Simulation summary

Task: estimate the GFN1-xTB (tight binding) result for zinc-blende Sn$_{0.5}$Ge$_{0.5}$.
Answer: volume 28.3 Å³/atom